Crystal; System; Functional; Remark; Result
bilayer of GaSe-type In2SSe (S-In-In-Se from the bottom) on InSe in AbbA CbbC stacking; stacking written from the bottom layer up, anion sites capitalized, lattice mismatch fully accommodated by strain; HSE06-D3(BJ) on r2SCAN+rVV10 geometries; "not checked against measurements; sensitive to the layer spacing, which this method didn't relax"; ΔE relative to AbbA BaaB stacking -7.22 meV per unit cell
antiparallel (AP) GaSe-type InS bilayer, stacked AbbA CbbC from bottom to top; stacking order: bottom → top, anions: uppercase; LDA; not checked against measurements; "ΔE relative to AbbA BaaB stacking -1.09 meV per unit cell; spacing of the atomic planes bounding the van der Waals gap 2.736 Å; interlayer shear mode frequency in the rigid-layer approximation 17.8 cm⁻¹; rigid-layer breathing mode frequency 25.9 cm⁻¹"
a bilayer of GaSe-type Ga2SeTe (Se-Ga-Ga-Te from the bottom) on GaSe-type Ga2SeTe (Te-Ga-Ga-Se from the bottom) midway between AbbA BaaB and AbbA CbbC stacking; sites lettered from the bottom, anions in capitals; HSE06-D3(BJ) on r2SCAN+rVV10 geometries; "not checked against measurements; sensitive to the layer spacing, which this method didn't relax"; ΔE relative to AbbA BaaB stacking 19.07 meV per unit cell
bilayer of GaSe-type GaInSe2 (Se-Ga-In-Se from the bottom) on GaSe-type GaInSe2 (Se-In-Ga-Se from the bottom) in AbbA CbbC stacking; stacking order: bottom → top, anions: uppercase; LDA; not checked against measurements; "ΔE relative to AbbA BaaB stacking -8.98 meV per unit cell; spacing of the atomic planes bounding the van der Waals gap 2.907 Å; interlayer shear mode frequency in the rigid-layer approximation 17.1 cm⁻¹; rigid-layer breathing mode frequency 23.7 cm⁻¹"
antiparallel bilayer of GaSe-type AlS with its upper layer shifted 5/6 of the cell's long diagonal from AbbA AccA stacking; sites lettered from the bottom, anions in capitals, AbbA BaaB is at 1/3; r2SCAN+rVV10; not checked against measurements; "ΔE relative to AbbA BaaB stacking 35.67 meV per unit cell; spacing of the atomic planes bounding the van der Waals gap 3.580 Å"